Computed values

compound & symmetry & case & method & result \\
\hline
In5GaP6 & C2 & neutral In-on-P antisite (site 1 of 3), 36-atom cell & r2SCAN+D3(BJ)-ATM & calculated widest band gap in the vicinity of the Fermi level 0.472 eV; calculated highest occupied to lowest unoccupied eigenvalue gap 0.056 eV \\
Hf$_{2}$AgZn$_{2}$ & P4/mbm, No. 127 & - & PBEsol & formation energy per atom -0.17 eV atom⁻¹ \\
Sc$_{5}$As$_{2}$Se$_{2}$ & Cmce, No. 64 & - & HSE06 & D(E) averaged from about 0.4 eV below to about 0.4 eV above E$_{F}$ 0.570 states/eV per atom \\
Y$_{3}$Sn$_{7}$(100) & Cmmm, No. 65 & 4.4 Å thick film & PET-OMAD-S (machine-learned potential) & surface energy σ 0.84 J/m^2 \\